Simulation summary

rigid-ion Morse (force field) run on rhombohedral ZnSnO₃ [R32], ε_biax = -2.4% in the (0001) plane finished: volume = 10.8 Å³ per atom
MACE-MPA-0 (machine-learned potential) run on orthorhombic Mn₂Ni₅ [Immm] finished: volume = 11.5 Å³ per atom